Q: What does r²SCAN+rVV10 give for W in place of Nb at the 180° domain wall on (11-20) in R3c LiNbO3 (the Y wall, charge +1, defect at (0, 0, 0) of the non-polar parent's rhombohedral cell, one defect per 82 Å² of wall)?
A: The shortest bond of W (at its best place at the wall) is 1.82 Å, the Bader charge of W (at its best place at the wall) is 3.16 e, the shortest bond of W (in its preferred domain) is 1.82 Å and the Bader charge of W (in its preferred domain) is 3.15 e.